compound; symmetry; system; functional; remark; most positive stable charge state [e]; minimum stable charge q_min [e]
wurtzite CdS; P63mc; Zr on Cd's site; r2SCAN+rVV10 with HSE06 band edges; a further charge may be stable; 2; 0.00